With r2SCAN meta-GGA, we obtain for the (021) surface of NdMnB4 (space group Pbam) a work function of 3.53 eV.